Calculated properties

[r2SCAN meta-GGA] amorphous In-Ga-Zn oxide (In:Ga:Zn = 1:3:6), Ga atom (bonded to 4 O; 3.97 Å from the defect) at interstitial H (charge -1; as H on metal; nearest metals Zn at 1.6 Å, Zn at 1.7 Å, Ga at 2.3 Å, Zn at 2.8 Å and In at 3.1 Å) (remark: not checked against measurements; a learned potential made the glass; usually not the lowest form at this charge; without the cell's charged background, about 0.2 eV higher per unit of positive charge; with the core hole its sign may differ): initial-state Ga 1s binding-energy shift (relative to its element's mean in the defect-free film) = -0.15 eV, initial-state Ga 1s binding-energy shift (relative to the same atom without the defect) = -0.20 eV
[optB88-vdW//r2SCAN+rVV10] amorphous Si3N4 with 4.3 NH2 and 4.3 NH per nm², carrying the product of N-H* + Mo(NtBu)2(NMe2)2 → N-Mo(NtBu)2(NMe2)* + HNMe2, reaction Mo(NtBu)2(NMe2)* + H2 → MoH(NtBu)2* + HNMe2, in-plane cell area 2.33 nm² (remark: not checked against measurements; its edge-sharing tetrahedra may be unusually reactive; one patch of a glass that a learned potential made; the adsorbed and transition states count from slightly different forms of the surface; the reference surface relaxed to a lower form; the slab has a lower form): activation barrier (from the adsorbed state) = 1.47 eV
[LAK on r2SCAN geometries] amorphous oxide of In and Zn in the atomic ratio 2:1, O atom (bonded to 3 In; 3.20 Å from the defect) at interstitial H (charge -1; as a hydroxyl; nearest metals Zn at 2.5 Å, Zn at 2.6 Å, In at 2.6 Å, In at 2.6 Å and In at 2.8 Å) (remark: such values missed their lab check; a learned potential made the glass; it may ionize in a larger cell; metals trap two of the electrons, and in HSE06 such forms are almost never as stable as charge +1; includes a lasting rearrangement of the glass): quadrupole coupling C_Q of ¹⁷O = 4.15 MHz
[optB88-vdW//r2SCAN+rVV10] fluorine-functionalized amorphous SiO2 at a coverage of 4.1 F/nm², MoCl5 adsorbed, in-plane cell area 1.45 nm² (remark: not checked against measurements; one patch of a glass that a learned potential made; the slab has a lower form): molecular adsorption energy (negative if bound) = -0.83 eV
[ωB97M-V//ωB97X-D3(BJ)] gas-phase silylation CoCp2 + SiH4 → Co(SiH3)Cp + CpH (remark: not checked against measurements; the saddle lies below the separated products; part of the path wasn't followed, so the barrier may be higher): activation enthalpy at 298 K (from separated reactants, doublet path) = 132.0 kJ/mol
[ωB97M-V//ωB97X-D3(BJ)] the gas-phase dissociative ionization e⁻ + SiH2(NH2) → SiH2 + NH2⁺ + 2 e⁻ (remark: not checked against measurements): thermochemical threshold energy at 0 K = 14.46 eV
[ωB97M-V//ωB97X-D3(BJ)] the gas-phase ion-pair formation e⁻ + CuHCl → CuCl⁺ + H⁻ + e⁻ (remark: not checked against measurements): thermochemical threshold energy at 0 K = 10.75 eV
[r2SCAN meta-GGA] InGaZnO4 in a low-density amorphous state at 5.53 g/cm³, In atom (bonded to 6 O; 3.18 Å from the defect) at an O vacancy holding two H (charge 0; as two H on metals; the missing O was bonded to 2 In and 1 Zn; nearest metals In at 2.0 Å, Zn at 2.1 Å, In at 2.1 Å, Zn at 3.6 Å and Zn at 3.6 Å) (remark: not checked against measurements; a learned potential made the glass; with the core hole its sign may differ): initial-state In 1s binding-energy shift (relative to its element's mean in the defect-free film) = 0.41 eV, initial-state In 1s binding-energy shift (relative to the same atom without the defect) = 0.07 eV
[PBEsol + spin-orbit coupling + Landauer transport] B solute at the fcc Ir Σ3 (111)[1-10] STGB (coherent twin), interstitial occupancy, solute areal density of 5.21×10¹⁴ cm⁻² (remark: the same calculation in r2SCAN missed its lab check on pure metals' clean boundaries; the solute hardly binds there; the solute's site lies off the boundary plane; may not be converged): specific resistance added to the clean boundary's = 0.147 fΩ m², specific resistance = 0.285 fΩ m², mean electron reflection probability = 34.1 %, Landauer conductance per area = 1.198 ×10¹⁵ S/m²
[HSE06 hybrid DFT] HfZrO4 [Pc], Co on Hf's site, an ordered alloy, in its lowest form at each charge (remark: the supercell may bias an open shell's anisotropy; not checked against measurements): slope of the formation energy with tensile biaxial strain in the (001) plane (charge -3, Fermi level at the valence band top) = -48 meV/%, slope of the formation energy with tensile strain under uniaxial stress along [100] (charge -3, Fermi level at the valence band top) = 37 meV/%
[HSE06 hybrid DFT] c-In2O3, C_{i} (remark: this charge state isn't settled): distance from the C atom to its nearest neighbour, O (charge +4) = 1.27 Å, distance from the C atom to its nearest neighbour, O (charge +2) = 1.29 Å
[r2SCAN with semicore states] amorphous oxide of In and Zn in the atomic ratio 1:1, O atom (bonded to 3 In at 2.05 to 2.20 Å), quenched structure 2, no defects (remark: such values missed their lab check; a learned potential made the glass): quadrupole coupling C_Q of ¹⁷O = 3.93 MHz